First-principles data

formula, system, method, remark, "energy of the saddle point relative to the starting site, without zero-point energy [eV]"
outward B diffusion at the Si-terminated (101̄1) facet of hexagonal MoSi₂, "1.4 B atoms/nm², from its most stable site 2.15 to 4.3 Å deep to that up to 2.15 Å deep", BEEF-vdW on rescaled rev-vdW-DF2 geometries, "not checked against measurements; the saddle leads to a state with a displaced host atom; not the effective barrier, as the route passes a lower minimum that would trap the atom", 0.66
migration of atomic oxygen into the Al-terminated (001) face of θ-phase CuAl₂, "the most weakly bound atom of an adsorbed layer of 5.5 O atoms/nm² (4 per cell), with the others left on the surface, from its most stable site up to 2.15 Å deep to that 2.15 to 5 Å deep", RPBE on rescaled rev-vdW-DF2 geometries, "not checked against measurements; not the effective barrier, as the route passes a lower minimum that would trap the atom", 1.45